Calculated properties

compound	symmetry	system	theory	result
CuAu-I ordered InGaAs$_2$	P-4m2, tetragonal	In vacancy neighboring an As vacancy, chemically ordered alloy	HSE06 hybrid DFT	(+/0) CTL above the VBM 0.10 eV; (+/0) CTL below the CBM 0.53 eV
CdInAsS	R3m	Li on Cd's site, in the growth that favours it most	r2SCAN+rVV10 with HSE06 band edges	ΔE$_f$(q = 0) with the Fermi energy at the VBM 1.03 eV; ΔE$_f$(q = -1) with the Fermi energy at the VBM 1.06 eV
B2 S6 Sr3	C2/c, monoclinic	Si replacing B	r2SCAN with HSE06 band edges	N$_{unpaired}$ (q = +1) 0.00; N$_{unpaired}$ (q = 0) 1; N$_{unpaired}$ (q = -1) 0.00
anti-CdCl2-type Cs$_2$O	-	Sr replacing Cs	r2SCAN+rVV10 with HSE06 band edges	ZPL for capture of a valence-band hole (initial charge state 0) 1.73 eV; E$_{rel}$ (h⁺ capture at q = 0) 0.50 eV; mean phonon energy E$_{ph}$ for capture of a hole by the 0 charge state 23 meV; classical barrier height E$_b$ for nonradiative h⁺ capture at q = 0 0.75 eV; vertical emission energy for radiative hole capture by the 0 state 1.23 eV; full width at half maximum of the emission band at room temperature for hole capture at charge 0 0.39 eV
Ru1 V3 Zr2	P6$_3$/mmc, hexagonal	(10-11) slab, top layer half a layer of Ru, then ZrV	r2SCAN meta-GGA	local magnetic moment of the topmost V atoms 2.16 μB
Mg2 S8 Ti1 Y3	R-3m, rhombohedral	(0001) slab, top layer half a layer of Ti, then Mg	r2SCAN meta-GGA	perpendicular relaxation of the outermost titanium atoms away from the slab's central plane -0.51 angstrom
Fe2 O5 P1	C2/c, monoclinic	-	r2SCAN+U	distance between the nearest phosphorus and oxygen atoms 1.53 angstrom; distance between the nearest iron and oxygen atoms 2.01 angstrom
Pd3Pb2Se2	R-3m	(01-12) surface, ending in PdPb2 over Se	r2SCAN meta-GGA	electron work function 3.6 eV